Crystal  Case  Functional  Remark  Result
InGaZnO4 (amorphous, low density, 5.24 g/cm³)  nearest metal to an H on metal at interstitial H (charge -1)  r2SCAN  such values missed their lab check, which had only other elements; a learned potential made the glass; some sites include a lasting rearrangement of the glass; most sites probably have a lower form  ¹¹⁵In C_Q magnitude (mean of 10 In sites) 294 MHz; min abs(C_Q) for ¹¹⁵In over 10 sites where that atom is In 199 MHz; ¹¹⁵In quadrupole coupling e²qQ/h (C_Q), largest magnitude among 10 sites occupied by In 454 MHz; SD (1σ) of abs(C_Q) for ¹¹⁵In over 10 In sites 90 MHz; size of the quadrupole coupling C_Q of ¹¹⁵In (mean over the 5 sites where it's bonded to 4 O and 1 H) 325 MHz; size of the quadrupole coupling C_Q of ¹¹⁵In (mean over the 5 sites where it's bonded to 5 O and 1 H) 262 MHz
polar orthorhombic (Pca21) HfO2 with Al on 12.5% of the cation sites and compensating vacancies on 3.12% of the O sites, with the dopants clustered on neighbouring sites  stress-free, Hf28Al4O62 cell, uniform polarization reversal with the polar and spacer layers swapping roles  LDA  the same calculation in r2SCAN+rVV10 missed its lab check; real films switch at far lower fields  intrinsic coercive field for forward switching, from the steepest slope of the energy path 13.9 MV/cm; intrinsic switching field from the maximum slope of the energy path, backward 13.6 MV/cm
amorphous indium zinc oxide with an atomic In:Zn ratio of 2:1  In atom (bonded to 6 O; 3.70 Å from the defect) at an O vacancy (charge 0; the missing O was bonded to 2 In and 2 Zn; nearest metals In at 1.7 Å, Zn at 2.2 Å, In at 2.4 Å, Zn at 2.6 Å and Zn at 3.3 Å)  LAK on r2SCAN geometries  such values missed their lab check, which had only other elements; a learned potential made the glass  ¹¹⁵In quadrupole coupling C_Q (eQV_zz/h) -202 MHz
gas-phase reaction SiHMe(OEt)2 → SiMe(OEt)2 + H  -  PBE0-D3(BJ)  -  enthalpy of bond dissociation at 298 K 378.8 kJ mol⁻¹; ΔrS(298 K, 1 bar) 122 J/(mol K)
shorted metal-ferroelectric-metal structure of Pca2_1 ZrO2(001) with B-terminated ZrB2(0001) as top and bottom electrodes  single-domain film of 8 cation layers, sharp interfaces, ZrB2 (AlB2 structure) strained to the film lattice, P relative to cubic fluorite  TASK on r2SCAN+rVV10 geometries  not checked against measurements  out-of-plane electric field Ez inside the film (negative if antiparallel to P) 1.0 MV/cm
4H-SiC  V_C–V_Si center, 4H polytype, charge -3, spin 1/2, on the hexagonal site of C and the quasi-cubic site of Si, about Cs symmetry, nucleus: C with 4 Si at 1.87 to 1.90 Å, 4.82 Å from the atom with the most spin, mean of 2 alike  HSE06  -  smallest-magnitude principal value of the ¹³C hyperfine tensor 25.8 MHz; ¹³C hyperfine tensor eigenvalue with the second-largest absolute value 26.1 MHz; principal ¹³C hyperfine coupling constant of largest magnitude 35.1 MHz; core spin-polarisation contribution to the ¹³C Fermi contact term -2.56 MHz
hydroxylated m-HfO2(-111) slab with 2.3 singly coordinated and 2.3 bridge-bonded OH groups per nm² of surface  O atom (in ClOS; bonded to S, and to Hf of the surface) of reacted SOCl2 (split into ClOS (on Hf and O) and Cl (on Hf)), at a coverage of 0.76/nm²  r2SCAN on r2SCAN+rVV10 geometries  other products may be lower  Bader atomic charge q(O) in the electronic ground state -1.26 e; net Bader charge of the core-ionized oxygen atom, core-hole charge included -0.75 e; increase in the adsorbate's Bader electron population with the core hole (an overestimate of the charge transfer) 0.31
gas-phase ion-pair formation e⁻ + MoO2(OiPr) → MoO(OiPr)⁺ + O⁻ + e⁻  -  PBE0-D3(BJ)//ωB97X-D3(BJ)  not checked against measurements  thermodynamic threshold energy at 0 K 12.31 eV
amorphous indium gallium oxide with an atomic In:Ga ratio of 1:5  O atom (bonded to 1 In and 2 Ga; 3.47 Å from the defect) at interstitial H (charge +1; as a hydroxyl; nearest metals Ga at 2.3 Å, Ga at 2.4 Å, Ga at 2.5 Å, Ga at 2.8 Å and Ga at 3.4 Å)  r2SCAN  such values missed their lab check; a learned potential made the glass; includes a lasting rearrangement of the glass  ¹⁷O NMR quadrupolar coupling parameter C_Q 4.30 MHz; EFG asymmetry parameter η 0.63
Σ11 (332)[1-10] symmetric tilt grain boundary in rock-salt ZrN  -  RPBE  not checked against measurements; a lower structure may exist  interfacial energy of the grain boundary 1.805 J m-2
elementary step Al(C2H5)3F* + TiF3* → Al(C2H5)2F* + Ti(C2H5)F3* on Al-terminated Al3Ti(110)  -  rev-vdW-DF2  this method missed its lab check; no saddle was found on the path  barrier along the proposed path, relative to the separately adsorbed reactants 0.09 eV
cleavage of fluorine from surface-bound PF3, with PF2 and F both staying adsorbed, on tetragonal MoSi2(112) terminated by silicon  -  r2SCAN+rVV10//rev-vdW-DF2  not checked against measurements  reaction energy with each species adsorbed separately -1.17 eV